Simulation summary

DFT (PBEsol) gives Ti5MoCo4 (space group P4/mmm) (+2.25% biaxial strain in the (001) plane) a volume of 14 A^3/atom.
BEEF-vdW gives Zn₂HgBeS₄ (space group #160) a Voigt–Reuss–Hill shear modulus of 27.56 GPa, a Hill Young's modulus E_H of 72.34 GPa, an elastic modulus C11 of 97.62 GPa, an elastic modulus C12 of 42.83 GPa and an elastic modulus C13 of 40.63 GPa.
DFT (PBEsol) predicts that CaH₄O₂Br₂ (space group #12) (remark: without LO-TO splitting) has a maximum zone-center phonon frequency (no LO-TO splitting) of 3415 1/cm.
DFT (PBEsol) gives Ba2AlGaSn2H2 (space group P3m1) (+0.75% uniaxial strain along [0001]) a ΔE vs. the undeformed cell of 0.115 meV per atom and a uniaxial stress (tension positive) of 0.309 GPa.
DFT-LDA gives AlFeSc₂C (space group #123) (at a pressure of 6 GPa) a calculated E_g of 0.0 eV.
HSE06 hybrid DFT gives CuAg₂AsO₄ (space group #1) a calculated E_g^dir of 1.621 eV.
PBEsol+DMFT gives ordered Ta₀.₇₅Nb₀.₂₅C (space group #42) (keeping the NbW₃C₄ lattice) a highest long-lived on-site d-electron moment in the paramagnetic (PM) phase of 0.087 Bohr magnetons, a maximum instantaneous local moment of a d shell of 1.657 Bohr magnetons and a quasiparticle mass enhancement factor m*/m_b of 1.018.
vdW-DF-cx predicts that SnAg₂SrS₃Se (space group #4) (remark: doubtful: it includes the strain energy of another functional's geometry) has an energy relative to the P1 ordering of -0.962 meV per atom.
PET-MAD-S 1.6 (machine-learned potential) predicts that Ga₆InAs₇ (space group #160) has a volume of 24 A^3/atom.
PET-OMAD-S (machine-learned potential) gives Sc4PdCu2Ga (space group R-3m) (remark: without LO-TO splitting) a maximum zone-center phonon frequency (no LO-TO splitting) of 237 1/cm.
DFT (PBEsol) gives Co₃Mo₃Nb (space group #187) (under uniaxial strain of -1.5% in the [11-20] direction) a volume of 13 A^3/atom.
HSE06 hybrid DFT predicts that C₇Si (space group #115) has a calculated E_g of 2.5 eV.
SevenNet-l3i5 (machine-learned potential) predicts that CrRb₂Cl₂Br₂ (space group #139) has a heat of formation of -1.5 eV per atom.
SCAN predicts that Al₄Co₃Pt (space group #123) has a density of states within about 0.2 eV of the Fermi energy of 0.291 states/eV per atom.
r2SCAN meta-GGA gives Hf2NbSnS8 (space group P2/m) (remark: doubtful: it includes the strain energy of another functional's geometry) a heat of formation of -1.3 eV per atom.
DFT (PBEsol) predicts that PdCu4Ag (space group F-43m) has a density of states within about 0.2 eV of the Fermi energy of 0.410 states/eV per atom.